DFT results

rev-vdW-DF2 run on adsorbed CH₃CH(CH₃)O on Ru(0001) finished: d_min(O–Ru), adsorbate O to surface Ru = 2.15 Å, internal C-C bond length of the adsorbate = 1.52 Å, C–O bond length in the adsorbate = 1.47 Å